formula  case  method  remark  result
gas-phase bond fission of BI2 yielding BI + I  -  ωB97M-V//ωB97X-D3(BJ)  not checked against measurements  bond dissociation energy D_0 1.98 eV
vacancy-compensated Nd-doped Pca2₁ HfO2, Nd on 6.25% of cation sites and vacancies on 1.56% of O sites  (001) film, -2% biaxial strain, Hf30Nd2O63 SQS cell, single domain, axis 1 = long axis, axis 3 ∥ P (fluorite reference)  PBEsol  not checked against measurements  piezoelectric strain coefficient d33,f of a clamped thin film, normal to the film plane -2.48 pm/V